Computed values

According to HISS, a slab model of the (100) surface of barium cadmium bismuth fluoride BaCdBiF (roughly 9 angstroms thick, using the ordered phase's crystallographic axes, outermost bismuth atoms replaced by antimony) has an IP of 3.27 eV. At the PBE0-1/3 level, MnPtSe2S2 in P2/m (remark: not the ground state) shows a magnetic moment per atom of 0.50 μB per atom. According to rVV10, a sheet of YFBr2 in Immm (1 layer) has a cleavage energy of 0.23 J/m2. At the vdW-DF3-opt1 level, neutral antisite Pt on the Au sublattice in Sr3Pt7Au2 intermetallic in C2/m (36-atom supercell, elemental reference states) (remark: doubtful: it includes the strain energy of another functional's geometry) shows a defect formation energy of 0.01 eV. According to DFT-HSE06, a Ga atom occupying a Mg lattice site in ilmenite-type MgTiO3 (substitution level 1/8) has a calculated widest band gap in the vicinity of the Fermi level of 4.641 eV, a calculated electronic gap between occupied and empty levels of 0.188 eV, a total spin magnetic moment of the cell of 1 Bohr magnetons and a largest on-site spin moment of 0.127 Bohr magnetons. Experiment gives undoped MgTiO3 (R-3) a band gap of 3.7 eV (298 K). According to SG4, P substituting for S (site 3 of 4) in Pb7SnS8 in P4/mmm (1 in 16) (remark: doubtful) has an energy of substitution of 1.54 eV. According to DFT-r2SCAN, a neutral Ga-on-In antisite in In2Ga3As4Sb in I-4m2 (30-atom cell) has an average outward relaxation of the first-neighbor shell around the defect of -0.140 Å and a largest displacement magnitude among host-lattice atoms of 0.150 Å. At the PET-OMat-S (machine-learned potential) level, the calcium zinc silicide Ca2ZnSi in Fm-3m shows a volume per atom of 23.9 Å^3/atom. According to DFT-r2SCAN, Sr4Ca6PdIr3 intermetallic in P1 has a N(E) within ~0.4 eV of EF of 0.459 states/eV per atom and an excess enthalpy over a mechanical mixture of C2/m Sr2Ca3Ir2 and C2/m Sr2Ca3Pd2 of -8.664 meV/atom. According to DFT-r2SCAN, the (10-11) surface of AlB2-type VB2 (11.7 Å thick film) has an electron work function of 4.65 eV. In experiments on VB2 (P6/mmm), the work function is 3.95 eV (thermionic constant term, thermionic emission). At the vdW-DF3-opt2 level, the (110) surface of ordered YSc0.5In0.5N2 in Pmm2 (8.4 Å thick film) shows a calculated direct band gap of 0.172 eV. According to DFT-PBEsol, SrCa3Ge2 in Pmc21 has a calculated energy gap of 0.34 eV. According to DFT-PBEsol, Ti8In in I4/mmm has a N(E) within ~0.2 eV of EF of 1.219 states/eV per atom, a modulus of rigidity (Hill average) of 48.73 GPa, a VRH Young's modulus of 128.1 GPa, a single-crystal elastic constant C11 of 191.7 GPa, a single-crystal elastic constant C12 of 60.22 GPa and a single-crystal elastic constant C13 of 100.2 GPa. According to BEEF-vdW, a vanadium atom occupying a Sc lattice site in AlB2-type ScB2 in P6/mmm (substitution level 1/8) has a N(E) within ~0.4 eV of EF of 0.267 states/eV per atom. According to vdW-DF3-opt2, a neutral Mg monovacancy (6-fold site) in BaMg2 intermetallic in P6_3/mmc (periodic cell with 36 atoms) has a N(E) within ~0.4 eV of EF of 0.878 states/eV per atom. At the DFT-r2SCAN level, an In atom occupying a Zn lattice site (6-fold site) in Nb6Zn7 intermetallic in R-3m (substitution level 1/28) shows a unit-cell parameter a of 5.061 Å, a c-axis lattice parameter of 27.39 Å, a mean dopant–neighbour distance over the 6 closest atoms of 2.639 Å and a relative variation of the volume per atom of 0.917 %. At the PET-OMat-S (machine-learned potential) level, the zinc copper nickel selenide Zn2Cu3NiSe8 in Imm2 shows a speed of sound (shear waves, polycrystal) of 1.829 km s⁻¹ and an elastic Debye temperature θD of 226.6 K. According to DFT-PBEsol, SrMnTeO6 in P312 has an E_f of -1.89 eV atom⁻¹. According to DFT-HSE06, KTaO3 in Pm-3m has a calculated widest band gap in the vicinity of the Fermi level of 3.499 eV and a calculated electronic gap between occupied and empty levels of 3.499 eV. Measurements on KTaO3 (Pm-3m) find a band gap of 3.5 eV (perovskite). At the DFT-HSE06 level, a neutral Ge-on-I antisite (next to 1 Ge and 2 Sr) in a sheet of SrGe2I6 (27-atom cell) shows a calculated electronic gap between occupied and empty levels of 1.405 eV, a total spin magnetic moment of the cell of 3 Bohr magnetons and a largest on-site spin moment of 0.873 Bohr magnetons. At the GAM level, a neutral Au monovacancy in silver gold indium antimonide AgAu2InSb2 in P-4m2 (24-atom supercell, elemental reference states) (remark: doubtful: it includes the strain energy of another functional's geometry) shows a defect formation energy of -0.30 eV. According to DFT (LDA), the (110) surface of monoclinic wolframite ScNbO4 (3.7 Å thick film) has an IP of 7.39 eV. At the DFT-PBEsol level, MgTiZn2 intermetallic in P4/mmm shows a N(E) within ~0.4 eV of EF of 0.572 states/eV per atom. According to DFT-HSE06, a neutral Hf monovacancy in ordered Hf0.5Zr0.5V2 in F-43m (24-atom supercell, elemental reference states) (remark: doubtful: it includes the strain energy of another functional's geometry) has a defect formation energy of 1.80 eV.